We ran DD-r2SCAN on a cadmium dopant on a hafnium site (Cd_Hf) in m-hafnium dioxide (most stable geometry for each charge state) (remark: not checked against measurements) and found that its lowest eigenvalue of the elastic dipole tensor in charge state 0 (positive for lattice expansion) is 4.0 eV, its intermediate principal elastic dipole component, charge 0 (sign convention: positive = expansive) is 12.1 eV and its elastic dipole tensor, max. principal value (q = 0, > 0 for expansion) is 15.5 eV.

When an iridium dopant on a molybdenum site (Ir_Mo) in molybdenum disilicide (MoSi2) [I4/mmm] is calculated with PBEsol (remark: not checked against measurements), the relative formation energy of Ir (most stable site = 0) under extreme Mo-rich conditions, at which a native defect forms at no energy cost is 1.85 eV, the relative formation energy of Ir (most stable site = 0) under extreme Si-rich conditions, at which a native defect forms at no energy cost is 0.00 eV and the defect formation energy relative to the lowest-energy Ir site, with chemical potentials halfway between their extremes is 0.00 eV.

When one oxygen atom introduced into the amorphous Ta36Si14N50 structure (in one cell, at the most stable site, with nearby atoms Si 1.73, Ta 2.00, Ta 2.64 Å away, without zero-point energy) is calculated with RPBE on rescaled r2SCAN geometries (remark: not checked against measurements; a learned potential made the glass), the absorption energy per atom at the most stable site relative to triplet-state O2 gas is -3.34 eV.

When the gas-phase dissociation Ti(OiPr)2 → Ti(OiPr) + OiPr is calculated with ωB97M-V//ωB97X-D3(BJ) (remark: not checked against measurements; a ground state's spin is unsure), the dissociation energy at 0 K is 4.96 eV.